DFT results

With RPBE, we obtain for Sb diffusion in bulk hcp Ru (remark: the same calculation in r2SCAN missed its lab check) an activation energy for diffusion (including any defect formation energy) of 4.40 eV.
Calculations on Zn GB diffusion in bcc Mo (along the Σ3(111)[1-10] STGB) with r2SCAN (remark: this method missed its lab check) yield an activation energy for diffusion along [1-10] (including any defect formation energy) of 1.86 eV, an activation energy for diffusion along [11-2] (including any defect formation energy) of 1.86 eV, an activation energy difference relative to bulk diffusion, along the easiest direction of -2.50 eV and an activation energy in the easiest direction minus the bulk value, plus the segregation energy of -3.10 eV.
With PBEsol, we obtain for Ti diffusion in bulk Cu (remark: the same calculation in r2SCAN missed its lab check) an activation energy for diffusion (including any defect formation energy) of 1.98 eV.
With PBEsol, we obtain for Cl transport along the Σ9 (221) symmetric [1-10]-tilt grain boundary in face-centered cubic Rh (remark: the same calculation in r2SCAN missed its lab check) an activation energy for diffusion along [1-10] (including any defect formation energy) of 1.13 eV, an activation energy for diffusion along [11-4] (including any defect formation energy) of 2.17 eV, an activation energy difference relative to bulk diffusion, along the easiest direction of -2.05 eV and an activation energy in the easiest direction minus the bulk value, plus the segregation energy of -3.25 eV.